crystal & symmetry & theory & remark & theoretical density [g/cm^3] & average nearest-neighbor distance [Å] & a [Å] & lattice parameter c [Å] & average Fe-site bond length (12 nearest neighbors) [Å] \\
\hline
Fe$_2$PtNi & No. 156 & DFT (PBEsol) & doubtful & 12.25 & 2.519 & 2.610 & 8.399 & 2.587 \\